LAK on r2SCAN geometries predicts that an O atom (bonded to 1 In and 2 Ga; 2.78 Å from the defect) at an O vacancy (charge 0; the missing O was bonded to 3 Ga; nearest metals Ga at 1.9 Å, Ga at 2.2 Å, Ga at 2.4 Å, Ga at 2.6 Å and Ga at 3.9 Å) in a-InGaO (In:Ga = 1:5) (remark: such values missed their lab check; a learned potential made the glass) has a ¹⁷O quadrupolar coupling constant C_Q of 4.36 MHz.
r²SCAN gives Ni on Ta's site in θ-TaN [P-6m2] (remark: not checked against measurements) a lowest eigenvalue of the elastic dipole tensor (positive for lattice expansion) of -11.8 eV, an intermediate principal elastic dipole component (sign convention: positive = expansive) of -2.8 eV and a largest principal value of the elastic dipole tensor (positive for lattice expansion) of -2.8 eV.
r2SCAN+rVV10 predicts that the reaction P(SiH3)3(g) + Cl* → P(SiH3)2* + SiH3Cl(g) (exchange with a surface group; the two bonds swap partners) at a surface Si atom on Cl-terminated Si(001)-(2×1) (in-plane supercell area of 2.36 nm²) (remark: not checked against measurements) has an E_act (adsorbed reactants → TS) of 1.36 eV, an energy of the transition state with respect to the infinitely separated reactants of 1.04 eV and a reverse barrier from the adsorbed products of 0.75 eV.
RPBE//rev-vdW-DF2 gives CH4* decomposition into CH3* and H* on ruthenium (10-15) precovered with 7.4 CH3 nm⁻² (in-plane cell area 1.35 nm²) a reverse barrier height, Eb,rev, from products at infinite separation on the surface of 0.37 eV, a TS energy vs. gas-phase reactant of 1.66 eV and a difference in gas-referenced transition-state energy between the covered and clean surfaces (covered − clean) of 0.92 eV.
BEEF-vdW on rev-vdW-DF2 geometries gives an ordered monolayer of the carboxylic acid C12H25NO2 (R-COOH → RCOO* + ½ H2, R = 11-aminoundecyl) on bare Rh(111) (5.36 molecules per nm², 1 per cell) (remark: not checked against measurements) an average reaction energy per adsorbate (uncoated surface and gas as reference, negative = favourable) of -1.40 eV and a work function of the surface without the monolayer of 5.36 eV.
r²SCAN gives a (V_O + 2H) defect near the interface of Al2O3 with the GaN(0001) substrate (0.8 Å into amorphous Al2O3 from interface 1 (Ga face, (0001), of GaN)) (remark: one site in one model; a lower structure may be missing; not checked against measurements) a binding energy of 2 H relative to free atoms (positive = bound), in charge state +2 before and after of 5.24 eV and a binding energy relative to 2 free H atoms (positive if bound), Fermi level at mid-gap of GaN of 5.24 eV.
rev-vdW-DF2 gives the reaction Al(N(CH3)2)(Me-amd)* → Al(Me-amd)* + N(CH3)2* on Al/Cu-terminated η2-CuAl(001) (axes b < c < a) (Me-amd: N,N'-dimethylacetamidinate) (remark: the barrier may be too low, as DFT didn't follow the whole path) an Al-N bond length in the transition state (breaking bond) of 3.44 Å, a TS imaginary mode frequency with a frozen slab (absolute value) of 64 cm^-1, a q_Bader(ads) at the TS of -0.54 e and a zero-point energy correction to the forward activation energy of -0.03 eV.
r2SCAN+rVV10 predicts that the reaction Hf(Me2amd)* + F* + H(Me2amd)(g) → Hf(Me2amd)2* + HF(g) (Me2amd = N,N'-dimethylacetamidinate) at a top Hf atom (originally bonded to 6 F) on HfF4(-111) (1.78 nm² cell) (remark: not checked against measurements) has a reaction energy of the ligand's uptake of -0.03 eV.
optB86b-vdW on r2SCAN geometries gives vacancy-mediated migration of Ga in CoSi2 (cobalt disilicide) [Fm-3m] (on the Si sublattice, in a pair with one Si vacancy) (remark: not checked against measurements; a structure wasn't relaxed in its final electronic state; a saddle isn't fully relaxed; an upper bound; activation energies built on it missed their lab check) an Em (3D) of 1.56 eV and a peak energy of the highest impurity–vacancy exchange step, measured from the most strongly bound impurity–vacancy pair of 0.97 eV.
r²SCAN gives the Pd3Si-terminated Fe2P-type Pd2Si(0001) / 7 atomic planes of Ta-terminated rock-salt TaN(111) / Pd3Si-terminated Fe2P-type Pd2Si(0001) junction (bottom-to-top order, 1:4:1 commensurate interface supercell (surface cells per layer), max. strain 2.7%, layer-to-layer twist of close-packed rows 9°, then 9°, top and bottom electrodes aligned) (remark: an idealized interface; a layer is distorted or partly rebuilt; a lower structure may exist) an area-normalized net Bader charge of the bottom Pd2Si slab of -6.1 e/nm², a net Bader charge per unit area of the TaN of 12.2 e/nm² and an upper-Pd2Si net Bader charge per unit area of -6.1 e/nm².
rev-vdW-DF2 gives the elementary step NbI5* → NbI4* + I* on the Si-terminated (10-12) surface of NbSi2 at a preadsorbed Si coverage of 13.7 nm⁻² (in-plane cell area 1.53 nm²) (remark: this method missed its lab check on clean surfaces' barriers; the layer has a lower arrangement that the search missed; the barrier may be too high, as the path starts above the reactants' lowest state; no saddle was found on the path) a highest energy on the proposed pathway, relative to the vapor-phase reactant of -2.39 eV and a ΔE_max of the proposed path (covered − clean surface, gas-phase reference) of 1.09 eV.
r2SCAN-D4/SMD//B3LYP-D4 predicts that water-induced Si–Ge bond scission in aqueous SiH2(GeH3)-GeH3 (a molecular model of SiGe) (1 M etchant, no further explicit water, direct path not via an adduct) (remark: this method missed its lab check; ωB97M-V's barriers for Ge and SiGe are far above those from measured etch rates) has a ΔG‡(25 °C, largest rise from reactants or any earlier minimum) of 160.3 kJ/mol and a log10 of the Eyring rate constant per bond (s⁻¹) in pure water at 25 °C of -15.3.
r2SCAN+rVV10 gives ZrCl4 adsorbed on an α-cristobalite SiO2(101) slab carrying 4.9 NH2 per nm² (molecularly adsorbed at 0.61 per nm²) (remark: the surface is metastable, as it has a lower form) a surface deformation energy of 0.52 eV, a deformation energy of the adsorbate of 1.01 eV, an interaction energy between the deformed adsorbate and the deformed surface of -3.23 eV, a nonlocal dispersion contribution to the adsorption energy of -0.48 eV, a ΔE_ZPE on adsorption of 0.02 eV and a harmonic wavenumber of the highest-frequency adsorbate mode of 390 cm^-1.
PBEsol on HSE06 geometries predicts that interstitial H (charge -1; 0.3 Å into the amorphous HfO2 from the SiO2/HfO2 interface nearest the channel's lower face; nearest its centre are H at 0.0 Å, Hf at 1.8 Å and O at 2.3 Å) in a stack of (110) silicon with HfO2 over an interlayer of SiO2 (remark: atoms' shifts narrowly missed their lab check; one small model of the interface) has a defect-induced Hf 4f BE shift in the initial-state approximation (one atom, 3.4 Å from the defect center) of -0.23 eV, a defect-induced O 1s BE shift in the initial-state approximation (one atom, 3.5 Å from the defect center) of -0.33 eV, a defect-induced O 1s BE shift in the initial-state approximation (one atom, 3.6 Å from the defect center) of -0.22 eV and a defect-induced Si 2p BE shift in the initial-state approximation (one atom, 3.6 Å from the defect center) of -0.19 eV.
r2SCAN on HSE06 geometries predicts that the Y-N pair (Y_Al–N_i) in w-aluminium nitride (charge 0, spin 1/2, about Cs symmetry, nucleus: Al with 5 N at 1.88 to 1.91 Å, 1.9 Å from the atom with the most spin) has a ²⁷Al quadrupolar coupling constant of 7.26 MHz and a Voronoi atomic spin population ρ of -0.005 electrons.
HSE predicts that an O vacancy with added H and F near the interface of amorphous SiO2 on amorphous InGaZnO4 (2.2 Å into the a-InGaZnO4 from interface 1) (remark: one site in one model; a lower structure may be missing; not checked against measurements) has a defect passivation energy versus isolated H2 and F2 molecules, negative if exothermic, EF at mid-gap of amorphous InGaZnO4 of -5.03 eV and a reaction energy of passivation by HF molecule (negative if exothermic), EF at mid-gap of amorphous InGaZnO4 of -2.13 eV.